Relaxed structures from a DFT study of these cases:
- a 2-atom Mn cluster on bare NiAl(110)
- a single Mn adatom on bare NiAl(110)
- a 3-atom Mn cluster on bare NiAl(110)
- a 4-atom Mn cluster on bare NiAl(110)
- a 5-atom Mn cluster on bare NiAl(110)
- a 6-atom Mn cluster on bare NiAl(110)

They can include metastable forms and reference structures, such as a clean host or a free molecule. Learned potentials proposed many of the starting structures, and made any amorphous part.

A slab (Al32Mn6Ni32, net moment 8.8 μB), relaxed in RPBE with the first 32 atoms held:
70
Lattice="11.4299 0 0 -5.7149 8.0822 0 0 0 24.6" pbc="T T F"
Al 1.429 0 2
Al 4.286 0 2
Al 7.144 0 2
Al 10.001 0 2
Ni 0 2.021 2
Ni 2.858 2.021 2
Ni 5.715 2.021 2
Ni 8.572 2.021 2
Al -1.429 4.041 2
Al 1.429 4.041 2
Al 4.286 4.041 2
Al 7.144 4.041 2
Ni -2.858 6.062 2
Ni 0 6.062 2
Ni 2.858 6.062 2
Ni 5.715 6.062 2
Ni 0 0 4.021
Ni 2.858 0 4.021
Ni 5.715 0 4.021
Ni 8.572 0 4.021
Al -1.429 2.021 4.021
Al 1.429 2.021 4.021
Al 4.286 2.021 4.021
Al 7.144 2.021 4.021
Ni -2.858 4.041 4.021
Ni 0 4.041 4.021
Ni 2.858 4.041 4.021
Ni 5.715 4.041 4.021
Al -4.286 6.062 4.021
Al -1.429 6.062 4.021
Al 1.429 6.062 4.021
Al 4.286 6.062 4.021
Ni -0.013 2.027 6.068
Ni 2.865 2.025 6.053
Ni 5.73 2.013 6.1
Ni 8.558 2.02 6.086
Al 4.294 4.045 6.131
Al 7.143 4.045 6.118
Al -1.45 4.051 6.102
Al 1.44 4.055 6.106
Ni 2.871 6.049 6.132
Ni -2.869 6.068 6.14
Ni -0.011 6.062 6.125
Ni 5.722 6.066 6.117
Al -4.28 8.079 6.144
Al -1.45 8.074 6.135
Al 1.446 8.067 6.074
Al 4.292 8.073 6.111
Al 1.403 2.041 8.086
Al 4.316 2.007 8.144
Ni -0.03 4.078 8.116
Ni 0.077 8.077 8.081
Ni 2.83 8.066 8.088
Al 9.952 1.979 8.167
Ni -2.86 4.044 8.174
Ni 2.87 4.075 8.247
Ni 5.746 4.051 8.166
Ni 5.695 8.07 8.176
Ni 2.831 0.002 8.32
Al 7.147 2.028 8.329
Al -1.44 6.076 8.32
Al 1.423 6.074 8.323
Al 4.298 6.081 8.314
Al 7.137 6.058 8.337
Mn 4.663 0.157 10.2
Mn -1.335 3.723 10.225
Mn 4.362 3.739 10.236
Mn 0.088 1.354 10.323
Mn 2.716 1.751 10.305
Mn 1.315 3.864 10.265

A slab (Al32Mn6Ni32, net moment 12.1 μB), relaxed in RPBE with the first 32 atoms held:
70
Lattice="11.4299 0 0 -5.7149 8.0822 0 0 0 24.6" pbc="T T F"
Al 1.429 0 2
Al 4.286 0 2
Al 7.144 0 2
Al 10.001 0 2
Ni 0 2.021 2
Ni 2.858 2.021 2
Ni 5.715 2.021 2
Ni 8.572 2.021 2
Al -1.429 4.041 2
Al 1.429 4.041 2
Al 4.286 4.041 2
Al 7.144 4.041 2
Ni -2.858 6.062 2
Ni 0 6.062 2
Ni 2.858 6.062 2
Ni 5.715 6.062 2
Ni 0 0 4.021
Ni 2.858 0 4.021
Ni 5.715 0 4.021
Ni 8.572 0 4.021
Al -1.429 2.021 4.021
Al 1.429 2.021 4.021
Al 4.286 2.021 4.021
Al 7.144 2.021 4.021
Ni -2.858 4.041 4.021
Ni 0 4.041 4.021
Ni 2.858 4.041 4.021
Ni 5.715 4.041 4.021
Al -4.286 6.062 4.021
Al -1.429 6.062 4.021
Al 1.429 6.062 4.021
Al 4.286 6.062 4.021
Ni 0.035 2.021 6.078
Ni 2.858 2.021 6.083
Ni 5.68 2.021 6.079
Ni 8.572 2.021 6.057
Al -1.424 4.045 6.119
Al 7.139 4.045 6.119
Al 1.442 4.054 6.104
Al 4.273 4.054 6.104
Ni 0 6.062 6.117
Ni 5.715 6.062 6.117
Al -4.273 8.07 6.104
Al -1.442 8.07 6.104
Al 1.424 8.079 6.119
Al 4.291 8.079 6.119
Ni -2.857 6.035 6.155
Ni 2.858 6.089 6.155
Al -1.344 2.021 8.099
Al 7.059 2.021 8.099
Ni 2.857 4.045 8.106
Ni 0.055 4.062 8.138
Ni 5.66 4.062 8.138
Ni -5.66 8.062 8.138
Ni -2.858 8.079 8.107
Ni -0.055 8.062 8.138
Ni -2.857 4.043 8.223
Ni 2.858 8.081 8.223
Al 1.45 2.021 8.302
Al 4.264 2.021 8.302
Al -1.422 6.066 8.324
Al 1.422 6.058 8.324
Al 4.293 6.058 8.324
Al 7.137 6.066 8.324
Mn 8.572 2.021 10.041
Mn 6.972 0.267 10.252
Mn 10.174 0.267 10.251
Mn -1.256 3.776 10.252
Mn 6.972 3.775 10.252
Mn 8.573 2.022 12.233
